First-principles data

crystal & case & theory & remark & result \\
\hline
layered hexagonal AlN doped with 4.17 cat% Fe, held flat & cell and ions relaxed to zero stress, single Al$_{46}$Fe$_2$N$_{48}$ SQS cell & LDA & not checked against measurements & lattice constant a 3.284 Å; lattice constant c 4.085 Å \\
zinc blende AlN with Ga on 16.7% of the cation sites and Gd on 16.7% of the cation sites & stress-free, one quasi-random Al32Ga8Gd8N48 cell & r²SCAN & not checked against measurements & lattice constant a 4.545 Å \\
perovskite BaTiO$_3$ with 1 Ti replaced by In and 1 O by F in a supercell of 8 formula units & zero-stress geometry in P1, lowest-energy atomic arrangement found, axes chosen so that a$_{pc}$ ≤ b$_{pc}$ ≤ c$_{pc}$ & PBEsol & not checked against measurements & lattice constant a 4.006 Å; lattice constant b 4.030 Å; lattice constant c 4.042 Å; volume per formula unit 65.26 Å³; mean bond angle at the anions that join octahedra 172.6 degrees; largest deviation of a cell angle from 90° 0.1 degrees \\
(Na, In)-codoped w-ZnO with Na on 25% and In on 25% of cation sites & cell and ions relaxed to zero stress, single Zn$_{24}$Na$_{12}$In$_{12}$O$_{48}$ SQS cell & r²SCAN & not checked against measurements & lattice constant a 3.440 Å; lattice constant c 5.185 Å \\
Pca2₁ Hf$_{0.5}$Zr$_{0.5}$O$_2$ with Y on 6.25% and P on 6.25% of the cation sites & cell and ions relaxed to zero stress, single Hf$_{14}$Zr$_{14}$Y$_2$P$_2$O$_{64}$ SQS cell & r²SCAN & not checked against measurements & lattice constant a 5.311 Å; lattice constant b 5.064 Å; lattice constant c 5.104 Å \\
planar-constrained layered-hexagonal Al$_{0.75}$Sc$_{0.25}$N:As (As on 4.17% of anion sites) & cell and ions relaxed to zero stress, single Al$_{36}$Sc$_{12}$N$_{46}$As$_2$ SQS cell & r²SCAN & not checked against measurements & lattice constant a 3.426 Å; lattice constant c 4.366 Å \\
perovskite PbTiO3 & (110) film at +2% biaxial strain, space group P1, pseudocubic axes a ≤ b & PBEsol & not checked against measurements & lattice constant a 3.847 Å; lattice constant b 4.145 Å; lattice constant c 4.071 Å; volume per formula unit 64.86 Å³; mean bond angle at the anions that join octahedra 164.5 degrees; largest deviation of a cell angle from 90° 2.1 degrees \\
GaN in the flat-layer P6_3/mmc-type hexagonal structure (planarity imposed), with Be on 12.5% and Hf on 12.5% of cation sites & cell and ions relaxed to zero stress, single Ga$_{36}$Be$_6$Hf$_6$N$_{48}$ SQS cell & r2SCAN+rVV10 & not checked against measurements & lattice constant a 3.304 Å; lattice constant c 4.730 Å \\
zinc blende Al0.67Sc0.33N with Ca on 8.33% of the cation sites and Ti on 8.33% of the cation sites & stress-free, one quasi-random Al24Sc16Ti4Ca4N48 cell & r2SCAN+rVV10 & not checked against measurements & lattice constant a 4.618 Å \\
rock-salt-structured MgO with 4 B-for-Mg substitutions and 2 Mg vacancies among 16 formula units & lowest-energy configuration found, zero stress, space group Cm, pseudocubic axes with a ≤ b ≤ c & r2SCAN+rVV10 & not checked against measurements; the rock-salt cell is partly reconstructed & lattice constant a 4.189 Å; lattice constant b 4.189 Å; lattice constant c 4.274 Å; volume per formula unit 18.75 Å³; largest deviation of a cell angle from 90° 0.5 degrees \\
Al$_{0.67}$Sc$_{0.33}$N in the flat-layer P6_3/mmc-type hexagonal structure (planarity imposed), with Ca on 2.08% and Si on 2.08% of cation sites & cell and ions relaxed to zero stress, single Al$_{30}$Sc$_{16}$SiCaN$_{48}$ SQS cell & PBEsol & not checked against measurements & lattice constant a 3.449 Å; lattice constant c 4.268 Å \\
(In, F) co-doped anatase TiO$_2$ (1 In_Ti + 1 F_O in 16 f.u.) & stress-free Pmm2 phase, lowest-energy configuration sampled, parent anatase axes ordered a ≤ b & PBEsol & not checked against measurements & lattice constant a 3.780 Å; lattice constant b 3.781 Å; lattice constant c 9.733 Å; volume per formula unit 34.78 Å³ \\
layered hexagonal GaN doped with 33.3 cat% Lu, held flat & in-plane cell vectors of the wurtzite phase's (0001) plane scaled by 0% biaxial strain, one special quasi-random Ga$_{32}$Lu$_{16}$N$_{48}$ cell & r2SCAN+rVV10 & not checked against measurements & lattice constant a 3.358 Å; lattice constant c 5.013 Å \\
polar Pca2₁ phase of HfO$_2$ with 12.5 cat.% Y and compensating vacancies on 3.12% of O sites & (001) film, +2% epitaxial strain, one Hf$_{28}$Y$_4$O$_{62}$ SQS supercell & PBEsol & not checked against measurements & lattice constant a 5.344 Å; lattice constant b 5.156 Å; lattice constant c 5.045 Å \\
Ca-substituted perovskite SrTiO$_3$ (4 Ca on Sr sites per 8 formula units) & one quasi-random atomic arrangement, (111) film strained -2% along both in-plane directions, symmetry P1, pseudo-cubic axes a, b, c from shortest to longest & r2SCAN+rVV10 & not checked against measurements & lattice constant a 3.821 Å; lattice constant b 3.827 Å; lattice constant c 3.835 Å; volume per formula unit 56.04 Å³ \\
gallium and gadolinium co-doped zinc blende AlN, 4.17 at.% Ga and 4.17 at.% Gd on the cation sublattice & cell and ions relaxed to zero stress, single Al$_{44}$Ga$_2$Gd$_2$N$_{48}$ SQS cell & r2SCAN+rVV10 & not checked against measurements & lattice constant a 4.410 Å \\
zincblende AlN containing substitutional Ti (8.33 at.%, cation basis) and C (8.33 at.%, anion basis) & cell and ions relaxed to zero stress, single Al$_{44}$Ti$_4$C$_4$N$_{44}$ SQS cell & PBEsol & not checked against measurements & lattice constant a 4.408 Å \\
polar orthorhombic ZrO$_2$ with Sn substituting for 6.25% of the cations & (001) film, 0% epitaxial strain, one Zr$_{30}$Sn$_2$O$_{64}$ SQS supercell & r²SCAN & not checked against measurements & lattice constant a 5.297 Å; lattice constant b 5.068 Å; lattice constant c 5.100 Å \\
rock-salt CaO with 4 Mg for Ca in 16 formula units & one quasi-random cell, stress-free, space group Cm, pseudocubic axes a ≤ b ≤ c & LDA & not checked against measurements & lattice constant a 4.583 Å; lattice constant b 4.583 Å; lattice constant c 4.606 Å; volume per formula unit 24.19 Å³; largest deviation of a cell angle from 90° 0.1 degrees \\
layered hexagonal (held flat) AlN with Be on 8.33% of the cation sites and Ge on 8.33% of the cation sites & stress-free, one quasi-random Al40Be4Ge4N48 cell & r2SCAN+rVV10 & not checked against measurements & lattice constant a 3.250 Å; lattice constant c 4.215 Å \\
cubic rocksalt (B1) GaN with beryllium and titanium substituting 4.17% and 4.17% of the cations, respectively & cell and ions relaxed to zero stress, single Ga$_{44}$Be$_2$Ti$_2$N$_{48}$ SQS cell & PBEsol & not checked against measurements & lattice constant a 4.219 Å \\
GaN in the flat-layer P6_3/mmc-type hexagonal structure (planarity imposed), with Zn on 16.7% and Si on 16.7% of cation sites & in-plane cell vectors of the wurtzite phase's (0001) plane scaled by +2% biaxial strain, one special quasi-random Ga$_{32}$Zn$_8$Si$_8$N$_{48}$ cell & r²SCAN & not checked against measurements & lattice constant a 3.218 Å; lattice constant c 4.861 Å \\
B1 MgO with 2 of its Mg atoms replaced by B and 1 Mg site left vacant, in 16 formula units & lowest arrangement found, stress-free, space group Fmm2, pseudocubic axes a ≤ b ≤ c & LDA & not checked against measurements & lattice constant a 4.090 Å; lattice constant b 4.090 Å; lattice constant c 4.295 Å; volume per formula unit 17.96 Å³; largest deviation of a cell angle from 90° 1.7 degrees \\
Pca2₁ HfO$_2$ with Al on 12.5% and W on 6.25% of the cation sites & cell and ions relaxed to zero stress, single Hf$_{26}$Al$_4$W$_2$O$_{64}$ SQS cell & LDA & not checked against measurements & lattice constant a 5.164 Å; lattice constant b 4.919 Å; lattice constant c 4.960 Å \\